Computed values

* one H2 molecule on free-standing monolayer h-BN with a single N vacancy, the relaxed defect's two sides differ, and one is called the upper, dissociated and chemisorbed: r²SCAN+rVV10 (remark: one such state, which may not be the lowest) height of its centre of mass above the sheet's mid-plane 0.00 Å, in-plane separation between the molecular center of mass (COM) and the center of the defect 0.38 Å, Bader charge of the molecule's atoms together -1.27 e, nearest H–B distance (H in the molecule, B in the sheet) 1.20 Å, H-H distance between the molecule's formerly bonded atoms 2.983 Å, maximum atomic displacement in the sheet 0.58 Å